{"formula": "MgAg₂GeS₄", "sg": "No. 82", "case": "(100) facet, 8.5 Å slab", "xc": "DFT-LDA", "electron affinity [eV]": 4.88}
{"formula": "Pb₃SeTe₂", "sg": "No. 59", "case": "(010) facet, 12.7 Å slab", "xc": "HSE12", "electron affinity [eV]": 3.28}
{"formula": "GaAsO₄", "sg": "No. 20", "case": "(110) facet, 15.0 Å slab", "xc": "r2SCAN meta-GGA", "electron affinity [eV]": 4.95}
{"formula": "CaMnCl₄", "case": "2D sheet", "xc": "HSE06 hybrid DFT", "electron affinity [eV]": 2.84}
{"formula": "AuAsO₄", "sg": "No. 82", "case": "(100) facet, 12.1 Å slab", "xc": "PBEsol+D3(BJ)", "electron affinity [eV]": 6.20}
{"formula": "AlB₂N₃", "case": "2D sheet", "xc": "HISS", "electron affinity [eV]": 1.22}
{"formula": "In4GaAsSb4", "sg": "R3m", "case": "(11-20) surface, 4.5 Å film", "xc": "r2SCAN meta-GGA", "electron affinity [eV]": 3.71}
{"formula": "CrSnO4", "sg": "I-4m2", "case": "(100) surface, 3.8 Å film", "xc": "BEEF-vdW", "electron affinity [eV]": 6.16}
{"formula": "chalcopyrite CdSnSb₂", "case": "(110) facet, 4.6 Å slab", "xc": "r2SCAN meta-GGA", "electron affinity [eV]": 4.26}
{"formula": "FrCuAs", "sg": "C2/m", "case": "(110) surface, 11.9 Å film", "xc": "r2SCAN+SOC", "electron affinity [eV]": 3.70}
{"formula": "SnGe2Si2", "sg": "C2/m", "case": "(100) surface, 10.1 Å film, hydrogen-capped", "xc": "HSE03", "electron affinity [eV]": 3.60}
{"formula": "CaBi₂S₄", "case": "neutral Bi monovacancy (V_Bi) in a sheet, supercell size: 28 atoms", "xc": "r2SCAN meta-GGA", "remark": "doubtful", "electron affinity [eV]": 5.41}
{"formula": "MgZr₃Pt₂PdAl₂", "sg": "No. 38", "case": "(110) facet, 3.5 Å slab", "xc": "HSE06 hybrid DFT", "remark": "doubtful: this k-mesh is coarse for a metal", "electron affinity [eV]": 3.63}
{"formula": "PtTe2", "sg": "P63mc", "case": "sheet, 1 layer", "xc": "rev-vdW-DF2", "electron affinity [eV]": 4.03}
{"formula": "ordered Cs₀.₂Rb₀.₈Br", "sg": "No. 139", "case": "(100) facet, 9.8 Å slab", "xc": "optB88-vdW", "electron affinity [eV]": 2.02}
{"formula": "RaF₂", "sg": "No. 225", "case": "(110) facet, 4.5 Å slab", "xc": "DFT (PBEsol)", "electron affinity [eV]": 1.11}
{"formula": "Tl₂ZnSiTe₄", "sg": "No. 121", "case": "(100) facet, 12.5 Å slab", "xc": "HSE06 hybrid DFT", "electron affinity [eV]": 4.61}
{"formula": "Sb2Se3", "case": "sheet", "xc": "r2SCAN+D4", "electron affinity [eV]": 4.28}
{"formula": "In3Al2Sb5", "sg": "I-4m2", "case": "(100) surface, 6.8 Å film", "xc": "r2SCAN+D3(BJ)", "electron affinity [eV]": 4.57}
{"formula": "CaAl₂Te₄", "case": "thin film exposing the (100) face, ≈12-Å-thick layer with the outermost Te substituted by Se, indices in the ordered crystal's lattice basis", "xc": "DFT (PBEsol)", "electron affinity [eV]": 3.83}
{"formula": "CaTi₂WO₈", "sg": "No. 12", "case": "(100) facet, 10.5 Å slab", "xc": "DFT (PBEsol)", "electron affinity [eV]": 5.02}
{"formula": "PdTeI2", "case": "sheet", "xc": "r2SCAN meta-GGA", "electron affinity [eV]": 5.45}
{"formula": "ordered GaP₀.₅As₀.₅", "sg": "No. 29", "case": "(100) facet, 10.2 Å slab", "xc": "PBEsol+SOC", "electron affinity [eV]": 4.14}
{"formula": "PbCd₂STe₂", "sg": "No. 156", "case": "(11-20) facet, 11.7 Å slab", "xc": "HSE06 hybrid DFT", "electron affinity [eV]": 3.21}